| crystal | symmetry | case | theory | remark | result |
|---|---|---|---|---|---|
| Li2InBr3 | P-4m2 | at 4 GPa | r²SCAN+D3(BJ)-ATM | - | calculated smallest direct gap 3.440 eV |
| tetragonal RuRh3 | I4/mmm | - | r²SCAN+D3(BJ)-ATM | - | volume 14 Å³ per atom |
| monoclinic Cu4Zr2Se3S3 | Cm | -4.5% biaxial strain in the (001) plane, other dimensions held | HSE06 | - | calculated smallest direct gap 1.116 eV |
| hexagonal Ba2AgAuAs2 | P-6m2 | - | PBEsol | - | bulk modulus 56 GPa |
| Al8P4As3Sb | P3m1 | - | r2SCAN | - | hole mass (harmonic mean over directions) 0.293 m_e |
| triclinic Cs2Au2ZrS3Se | P1 | - | PBEsol | without LO-TO splitting | highest zone-center phonon frequency 362 cm⁻¹ |
| SrTiF6 | R-3m | -2.25% biaxial strain in the (0001) plane | HISS | - | calculated band gap 7.5 eV |
| monoclinic LiH2I | P2_1/m | - | r²SCAN+D3(BJ) | - | mean electron effective mass 0.56 electron masses |
| Sc5FeTe6 | P-31m | - | HSE06 | - | formation energy -1.2 eV per atom |
| hexagonal ZrZn3 | P6_3/mmc | - | r2SCAN | - | volume 16 Å³ per atom |
| orthorhombic Mn2GeSe4 | Cmmm | on the lattice of Mn2SnSe4 | r2SCAN | - | lowest optical phonon at the zone centre (negative if imaginary) 68.48 cm⁻¹ |
| orthorhombic Cs2PtCl2Br2 | Pmm2 | -2% biaxial strain in the (001) plane | LDA | - | calculated smallest direct gap 1.679 eV |